Simulation summary

Task: estimate the r2SCAN+rVV10 result for Cs2La2PaSe6 (space group C2/m).
Answer: square root of the a-axis mean-square displacement of Pa at 298 K 0.092 Å, rms displacement of Pa along the b axis at 298 K 0.088 Å, √⟨u_c²⟩ of Pa at 298 K 0.115 Å, square root of the a-axis mean-square displacement of Se at 298 K 0.113 Å, rms displacement of Se along the b axis at 298 K 0.112 Å and √⟨u_c²⟩ of Se at 298 K 0.119 Å

Task: estimate the r²SCAN result for monoclinic Nb6C5 (space group C2/m).
Answer: average second-order on-site IFC of Nb atoms 278 N/m and average second-order on-site IFC of C atoms 249 N/m

Task: estimate the r²SCAN result for LiAg3O2 (space group Ibam).
Answer: calculated VBM–CBM gap 1.0 eV

Task: estimate the r2SCAN+SOC result for holes in MgMoTeO6 (space group P21212).
Answer: Seebeck coefficient (1e+18 cm⁻³ doping, 600 K) 834 μV/K, Seebeck coefficient (1e+19 cm⁻³ doping, 600 K) 636 μV/K, Seebeck coefficient (1e+20 cm⁻³ doping, 600 K) 437 μV/K and Seebeck coefficient (1e+21 cm⁻³ doping, 600 K) 238 μV/K